Computed values

Within PBE, Cs2RbI3 [P-3m1] is found to have a heat of formation of -1.62 eV atom⁻¹.